Calculated properties

When BaRuO4F in C2/m, monoclinic is calculated with r²SCAN+rVV10, the maximum local spin moment is 0.451 Bohr magnetons.

We ran HISS on TiCr2S6 in C2/m, monoclinic and found that its maximum local spin moment is 2.928 Bohr magnetons.